{"compound": "ZrMoN₂", "space_group": "P-6m2, no. 187", "method": "WC", "remark": "doubtful: it includes the strain energy of another functional's geometry", "heat of formation [eV/atom]": -1.1}
{"compound": "HfZrS₂TeSe", "space_group": "Pm, no. 6", "system": "m/n superlattice, m = 1, n = 1", "method": "DFT-r2SCAN", "remark": "doubtful: it includes the strain energy of another functional's geometry", "heat of formation [eV/atom]": -1.5}
{"compound": "Rh₂SiGe", "space_group": "P2₁/c, no. 14", "system": "m/n superlattice, m = 2, n = 2", "method": "SevenNet-0 (machine-learned potential)", "heat of formation [eV/atom]": -0.7}
{"compound": "NaTi₂O₃", "space_group": "P-3m1, no. 164", "method": "DFT-PBE", "heat of formation [eV/atom]": -2.4}
{"compound": "TiSnSe₄", "space_group": "P222₁, no. 17", "system": "m/n superlattice, m = 2, n = 2", "method": "LAK", "remark": "doubtful: it includes the strain energy of another functional's geometry", "heat of formation [eV/atom]": -0.7}
{"compound": "LaRhAs", "space_group": "I4₁md, no. 109", "method": "LAK", "remark": "doubtful: it includes the strain energy of another functional's geometry", "heat of formation [eV/atom]": -1.2}
{"compound": "La₂ScAlO₆", "space_group": "P4/mmm, no. 123", "system": "m/n superlattice, m = 2, n = 2", "method": "SevenNet-0 (machine-learned potential)", "heat of formation [eV/atom]": -3.3}
{"compound": "SnPbGeSi", "space_group": "P-4m2", "system": "2 + 2 superlattice", "method": "SCAN", "remark": "doubtful: it includes the strain energy of another functional's geometry", "heat of formation [eV/atom]": 0.2}
{"compound": "HfCoNi", "space_group": "Imma, no. 74", "system": "m/n superlattice, m = 1, n = 1", "method": "DFT-PBE", "heat of formation [eV/atom]": -0.4}
{"compound": "Pb₄S₂SeTe", "space_group": "Pm, no. 6", "method": "DFT (LDA)", "remark": "doubtful: it includes the strain energy of another functional's geometry", "heat of formation [eV/atom]": -0.5}
{"compound": "Al₃SbAs₂", "space_group": "P3m1, no. 156", "method": "DFT-PBE", "heat of formation [eV/atom]": -0.3}
{"compound": "CdHgS₂", "space_group": "Pmn2₁, no. 31", "method": "PW91", "heat of formation [eV/atom]": -0.5}